We ran DFT (r2SCAN) on S on O's site in Pb2ZrTiO6 [R3m] (on the 9b site with 1 Ti + 1 Zr neighbours at a mean 2.05 Å) and found that its closest sulfur–oxygen distance, charge state +6 is 1.52 Å, its displacement of S from the lattice site in charge state +6 is 2.06 Å, its closest sulfur–titanium distance, charge state 0 is 2.30 Å and its displacement of S from the lattice site in charge state 0 is 0.21 Å.